First-principles data

Compound  Space group  Method  Remark  Enthalpy of mixing ΔH_mix from the Fd-3m end members TaCr2 and NbCr2 [meV atom⁻¹]
Cr8Nb3Ta  P-4m2  r2SCAN+rVV10  doubtful: it includes the strain energy of another functional's geometry  0.077